Relaxed structures from a DFT study of O at the asymmetric 61.9° grain boundary (1 -5 5)/(-7 -1 1) (Σ17) in fluorite CoSi2

They can include metastable forms and reference structures, such as a clean host or a free molecule. Learned potentials proposed many of the starting structures, and made any amorphous part.

The guest in the perfect crystal (Co48OSi96), relaxed in r2SCAN:
145
Lattice="13.0204 0 0 -4.3401 12.2757 0 -4.3401 -6.1379 11.276" pbc="T T T"
Co 6.548 0.015 0.003
Si 8.673 0.798 0.004
Si 6.497 2.316 0.003
Si -0.046 2.434 0.032
Co 8.672 3.076 0.002
Si 4.321 3.842 -0.001
Si 10.838 3.826 0.01
Si 2.173 5.359 0.001
Si 8.665 5.376 0.003
Co 4.34 6.144 0.002
Si 6.503 6.919 0.002
Si -2.165 8.325 0
Si 4.347 8.438 0.002
Co -0.082 9.259 0.004
Co 6.525 9.256 0.006
Si 2.168 9.97 0
Co -2.314 10.851 0.005
Si 0.118 11.531 0.001
O -0.37 0.785 0.423
Co 3.245 -0.048 1.834
Co -3.208 9.236 1.833
Si 7.602 -0.765 1.888
Co 9.793 -0.003 1.865
Si 5.434 0.771 1.885
Si 3.264 2.309 1.899
Si 9.755 2.322 1.885
Co 5.412 3.069 1.882
Co -1.118 3.16 1.938
Si 7.58 3.849 1.884
Si 1.074 3.855 1.895
Si -1.085 5.426 1.891
Si 5.422 5.373 1.889
Co 1.093 6.153 1.87
Co 7.591 6.151 1.883
Si -3.258 6.903 1.884
Si 3.266 6.903 1.889
Si 1.084 8.442 1.884
Si 7.606 8.429 1.897
Co 3.241 9.202 1.873
Si 5.393 9.958 1.911
Si -1.155 0.863 1.958
Si -1.013 9.93 1.973
Si 1.169 -0.827 2.081
Co -0.012 0.009 3.703
Si 4.352 -0.764 3.77
Si 10.838 -0.78 3.769
Co 6.508 0.005 3.756
Si 2.19 0.783 3.767
Si 8.678 0.767 3.756
Si -0.003 2.326 3.76
Si 6.503 2.31 3.767
Co 2.172 3.063 3.751
Co 8.669 3.07 3.755
Si 4.344 3.844 3.769
Si -2.198 3.867 3.808
Si 2.168 5.374 3.761
Si 8.669 5.375 3.77
Co 4.34 6.139 3.773
Co -2.18 6.162 3.767
Si 0.008 6.905 3.764
Si 6.507 6.9 3.768
Si -2.164 8.441 3.772
Si 4.338 8.44 3.761
Co 0.023 9.197 3.801
Co 6.523 9.206 3.753
Si -4.343 9.955 3.772
Si 2.179 9.976 3.761
Co 1.08 -3.064 5.635
Co 7.601 -3.065 5.635
Si 3.252 -2.295 5.643
Si 9.771 -2.304 5.635
Si 1.072 -0.756 5.629
Si 7.594 -0.763 5.639
Co 3.25 0.009 5.63
Co 9.769 -0.011 5.634
Si -1.079 0.765 5.626
Si 5.427 0.768 5.638
Si -3.241 2.285 5.613
Si 3.253 2.307 5.641
Co -1.076 3.069 5.645
Si 1.09 3.833 5.635
Si 7.592 3.839 5.631
Si -1.089 5.376 5.644
Co 1.085 6.132 5.638
Si -3.257 6.911 5.648
Si 3.258 6.904 5.644
Si -5.426 8.439 5.642
Co 5.419 3.071 5.65
Si 5.416 5.376 5.651
Co -5.429 6.143 5.651
Si 1.099 8.431 5.668
Si 2.167 -3.83 7.517
Si 8.688 -3.802 7.493
Co -2.165 -3.079 7.525
Co 4.333 -3.062 7.521
Si 0.004 -2.293 7.51
Si 6.508 -2.289 7.512
Si -2.171 -0.767 7.517
Si 4.332 -0.764 7.514
Co -0.001 0.002 7.512
Co 6.506 0.008 7.521
Si -4.336 0.757 7.51
Si 2.167 0.762 7.509
Si -0.001 2.297 7.52
Si 6.515 2.296 7.515
Co -4.317 3.051 7.477
Co 2.18 3.067 7.525
Si -2.163 3.836 7.515
Si 4.343 3.816 7.516
Si -4.332 5.366 7.514
Si 2.145 5.351 7.489
Co -2.176 6.139 7.525
Si -6.488 6.911 7.516
Si -0.009 6.906 7.515
Co 4.33 6.149 7.568
Si 3.136 6.981 9.221
Si -5.359 3.79 9.304
Si 5.462 5.338 9.255
Si -1.07 -3.829 9.378
Si 5.389 -3.808 9.397
Co 1.075 -3.07 9.396
Co 7.597 -3.094 9.403
Si -3.254 -2.285 9.377
Si 3.241 -2.285 9.394
Si 1.08 -0.765 9.394
Si 7.593 -0.776 9.393
Co -3.256 0.006 9.401
Co 3.251 0.016 9.399
Si -1.081 0.761 9.391
Si 5.424 0.762 9.39
Si -3.26 2.299 9.399
Si 3.263 2.292 9.384
Co -1.101 3.062 9.404
Co 5.472 3.099 9.446
Si 1.053 3.816 9.369
Si -1.081 5.372 9.392
Co -5.436 6.084 9.443
Co 1.109 6.143 9.409
Si -3.247 6.909 9.394
Si -1.969 -5.264 11.273
Co -2.215 -3.103 11.273
Co 6.507 -0.036 11.273
Si -4.335 0.769 11.271
Si 4.297 3.695 11.272
Si 1.96 5.309 11.265
